At the TASK level, the point defect Bi(Se) (next to 1 Cu and 2 Sc) in BaScCuSe₃ [P2₁/m] (1 in 12) shows a calculated largest spacing between adjacent energy levels near the Fermi level of 1.143 eV and a calculated E_LUMO − E_HOMO of 0.000 eV.